DFT results

Within r2SCAN, ordered Ga0.5Al0.5N in P4/mmm, No. 123 (+2% equibiaxial strain in (100)) is found to have an atomic volume of 9 Å³/atom. Au4Sr4As3P in Imm2, No. 44 was studied in PBEsol, where its mass density equals 7.752 g/cm3, its ⟨d_NN⟩ equals 2.668 Å, its length of lattice vector a equals 6.050 Å, its b lattice parameter equals 12.69 Å, its c-axis length equals 7.783 Å and its average distance between P and its 2 nearest neighbours equals 2.384 Å. Ir3Mn in P4/mmm, No. 123 (+1.5% equibiaxial strain in (110)) was studied in PET-OMat-S (machine-learned potential) (remark: not the ground state), where its atomic volume equals 14 Å³/atom. Within HSE06, Ag2TeI4 in I4/m, No. 87 (-0.8% equibiaxial strain in (100)) is found to have an atomic volume of 39 Å³/atom. Within TASK, BaBeSbH in P3m1 is found to have an orientationally averaged effective hole mass (harmonic average) of 0.405 m₀. Within r2SCAN, CuWNbTi in Pmmm, No. 47 is found to have a density of states within about 0.2 eV of the Fermi energy of 0.834 states/eV per atom, a Fermi-surface average of v_F of 3.753 10⁵ m/s, a free-carrier plasma energy averaged over all directions of 5.106 eV and a direction-averaged ρλ of 8.599 10⁻¹⁶ Ω m². Within HSE06, CuLaAg2 in F-43m, No. 216 is found to have a density of states within about 0.2 eV of the Fermi energy of 0.503 states/eV per atom and a Fermi-surface average of v_F of 5.527 10⁵ m/s. Within r2SCAN, VAg2PO6 in C2/m, No. 12 (-1% equibiaxial strain in (010)) is found to have a first-shell V bond distance (max.) of 1.691 Å and a lattice strain Δd/d_0 of the (010) planes of 0.485 %.